Calculated properties

r2SCAN run on Hg2ZnS3 (Cmc21) finished: electronic dielectric permittivity εel (r2SCAN meta-GGA) = 7.60
r2SCAN run on ZrSi2O6 (C2/c) finished: electronic dielectric permittivity εel (r2SCAN meta-GGA) = 2.99
r2SCAN run on LaV3O9 (P21/m) finished: electronic dielectric permittivity εel (r2SCAN meta-GGA) = 4.30
r2SCAN run on Cu4P3Se4 (P-1) finished: electronic dielectric permittivity εel (r2SCAN meta-GGA) = 9.76